DFT results

Crystal, Symmetry, System, Method, Remark, Result
C2H2N8O3Pb, C2/c, -, r2SCAN and r2SCAN+rVV10, -, high-frequency relative permittivity 3.66; vibrational part of the static dielectric constant 9.05; RI 1.91; double refraction 0.380; reflectivity below the band gap 0.098; αel 18.7 Å³ per formula unit
BaHfN2, P4/nmm, at 300 K, r²SCAN, -, cubic anharmonic force as a percentage of the harmonic force at classical thermal displacements 14; 100 × τ_4ph⁻¹/τ_total⁻¹ for heat-carrying modes 11; percentage contribution of tunneling to thermal conductivity 3
Fe3B7O14, Cc, at 600 K, r2SCAN+U, -, κL along a in a single 100 nm grain 4.2 W/(m K); lattice thermal conductivity along the b axis within a single 100 nm grain 4.2 W/(m K); κL along c in a single 100 nm grain 4.1 W/(m K)
triclinic BaSiB₂Se₆, P1, -, r²SCAN, signs depend on the cell's orientation, linear electrooptic coefficient r22 (electronic only) 2.92 pm/V; linear electrooptic coefficient r11 (electronic only) 1.88 pm/V; linear electrooptic coefficient r33 (electronic only) 1.05 pm/V; linear electrooptic coefficient r13 (electronic only) 0.88 pm/V; linear electrooptic coefficient r53 (electronic only) -1.60 pm/V; linear electrooptic coefficient r31 (electronic only) -1.52 pm/V
tetragonal Tl₂CdGeTe₄, I4̄2m, at a temperature of 300 K, r2SCAN+rVV10, -, cubic anharmonic force as a percentage of the harmonic force at classical thermal displacements 22; 100 × τ_4ph⁻¹/τ_total⁻¹ for heat-carrying modes 28; percentage contribution of tunneling to thermal conductivity 21
tetragonal Zn₂GeSiN₄, I4̄2m, -, r²SCAN, -, high-frequency relative permittivity 5.22; vibrational part of the static dielectric constant 4.26; RI 2.29; double refraction 0.001; reflectivity below the band gap 0.153; αel 12.0 Å³ per formula unit
tetragonal Cs₂Ag₂TiS₄, P4₂/mcm, -, r2SCAN and r2SCAN+rVV10, -, maximum polar-mode LO frequency ωLO 431 cm⁻¹
orthorhombic Ba₂LaAlS₅, Cmc2₁, -, r2SCAN+rVV10, -, centroid of the Ba-projected phonon DOS 89 cm⁻¹; centroid of the La-projected phonon DOS 115 cm⁻¹; centroid of the Al-projected phonon DOS 304 cm⁻¹; centroid of the S-projected phonon DOS 214 cm⁻¹
orthorhombic VPd₂, Immm, at a temperature of 600 K, r²SCAN, "metallic, and in good metals electrons carry most of the heat; by r2SCAN, their part is 45 W/(m K) at 300 K; the lattice part leaves out scattering by electrons, so may be too high", lattice thermal conductivity 4.7 W/(m K); kL (no isotope scattering) 4.8 W/(m K); κph with boundary scattering for 100 nm grains 4.0 W/(m K); thermal diffusivity α (lattice only) 1.7 mm²/s; constant-volume heat capacity 2.83 MJ/(m³ K); Cv-weighted anharmonic phonon linewidth as % of frequency 2.1
orthorhombic Ca₂InGaO₅, Cmc2₁, -, r²SCAN, signs depend on the cell's orientation, linear electrooptic coefficient r23 (electronic only) 0.65 pm/V; linear electrooptic coefficient r42 (electronic only) 0.66 pm/V; linear electrooptic coefficient r51 (electronic only) -0.12 pm/V; linear electrooptic coefficient r13 (electronic only) -0.11 pm/V; linear electrooptic coefficient r33 (electronic only) -0.20 pm/V
orthorhombic SnWO₄, Pnna, p-type conduction, r2SCAN+SOC, "The undoped crystal's own electrons and holes change the coefficient by 10 μV/K or more up to 10¹⁸ per cm³ at 900 K, and the second set's often at heavier doping and lower temperature too. Those values hang on the gap, and on giving electrons and holes the same relaxation time. r2SCAN usually makes a gap too narrow. HSE06 gives these bands a gap of 2.05 eV", "S (900 K, doping 1e+18 cm⁻³) 788 μV K⁻¹; S (900 K, doping 1e+19 cm⁻³) 608 μV K⁻¹; S (900 K, doping 1e+20 cm⁻³) 410 μV K⁻¹; S (900 K, doping 1e+21 cm⁻³) 210 μV K⁻¹"
orthorhombic Y₂ZrS₅, Pnma, at a temperature of 300 K, r²SCAN, -, median mean free path Λ of thermal energy carriers 32 nm; median group velocity of heat-carrying phonons 3.1 km s⁻¹; median relaxation time τ of the heat carriers 10 ps
orthorhombic Sr₃GeS₄, Pmn2₁, p-type conduction, r2SCAN+SOC, -, maximum power factor divided by relaxation time at 300 K 7.5 ×10¹⁰ W/(m K² s); maximum power factor divided by relaxation time at 600 K 15 ×10¹⁰ W/(m K² s); maximum power factor divided by relaxation time at 900 K 21 ×10¹⁰ W/(m K² s)
TlCu3Se2, C2/m, electrons, HSE06+SOC, -, "S (300 K, doping 1e+18 cm⁻³) -435 μV K⁻¹; S (300 K, doping 1e+19 cm⁻³) -246 μV K⁻¹; S (300 K, doping 1e+20 cm⁻³) -110 μV K⁻¹; S (300 K, doping 1e+21 cm⁻³) -35 μV K⁻¹"
monoclinic TlNbOBr₄, C2, -, r2SCAN+rVV10, -, mean onsite force constant of the thallium atoms 25 N/m; mean onsite force constant of the niobium atoms 354 N/m; mean onsite force constant of the oxygen atoms 236 N/m; mean onsite force constant of the bromine atoms 72 N/m
pyrite-type SnN₂, -, -, r²SCAN, -, mean onsite force constant of the tin atoms 310 N/m; mean onsite force constant of the nitrogen atoms 297 N/m
hexagonal Na₆MnS₄, P6₃mc, -, r2SCAN and HSE06, -, high-frequency relative permittivity 3.55; vibrational part of the static dielectric constant 4.31; RI 1.88; double refraction 0.018; reflectivity below the band gap 0.094; αel 26.3 Å³ per formula unit
cubic Sn₂Ta₂O₇, Fd3̄m, p-type conduction, r2SCAN+SOC, "The undoped crystal's own electrons and holes change the coefficient by 10 μV/K or more up to 10¹⁸ per cm³ at 900 K, and the second set's often at heavier doping and lower temperature too. Those values hang on the gap, and on giving electrons and holes the same relaxation time. r2SCAN usually makes a gap too narrow. HSE06 gives these bands a gap of 2.27 eV; The holes are so heavy that they may hop rather than move in bands, which the calculation assumes", "S (300 K, doping 1e+18 cm⁻³) 783 μV K⁻¹; S (300 K, doping 1e+19 cm⁻³) 584 μV K⁻¹; S (300 K, doping 1e+20 cm⁻³) 386 μV K⁻¹; S (300 K, doping 1e+21 cm⁻³) 192 μV K⁻¹"
Sr5Nb4O15, P-3m1, holes, HSE06+SOC, -, "S (900 K, doping 1e+18 cm⁻³) 805 μV K⁻¹; S (900 K, doping 1e+19 cm⁻³) 607 μV K⁻¹; S (900 K, doping 1e+20 cm⁻³) 410 μV K⁻¹; S (900 K, doping 1e+21 cm⁻³) 221 μV K⁻¹"
Tm₂MgSe₄ spinel, -, -, r2SCAN+rVV10, -, formation enthalpy -1.98 eV per atom
hexagonal YCuGe, P6₃/mmc, -, r²SCAN, -, ρa(300 K) 37 μΩ-cm; c-axis resistivity at 300 K 130 μΩ-cm
MnAl12, Im-3, -, r²SCAN, -, mean onsite force constant of the manganese atoms 162 N/m; mean onsite force constant of the aluminum atoms 102 N/m
BiGaS3, Ama2, electrons, r2SCAN+SOC, -, "S (900 K, doping 1e+18 cm⁻³) -624 μV K⁻¹; S (900 K, doping 1e+19 cm⁻³) -428 μV K⁻¹; S (900 K, doping 1e+20 cm⁻³) -245 μV K⁻¹; S (900 K, doping 1e+21 cm⁻³) -109 μV K⁻¹"
tetragonal ScZr₃Sb₂, I4mm, -, r²SCAN, -, vibrational free energy F_vib at T = 50 K 28 meV atom⁻¹; vibrational free energy F_vib at T = 100 K 24 meV atom⁻¹; vibrational free energy F_vib at T = 200 K 3 meV atom⁻¹; vibrational free energy F_vib at T = 298 K -28 meV atom⁻¹; vibrational free energy F_vib at T = 600 K -168 meV atom⁻¹; vibrational free energy F_vib at T = 1000 K -413 meV atom⁻¹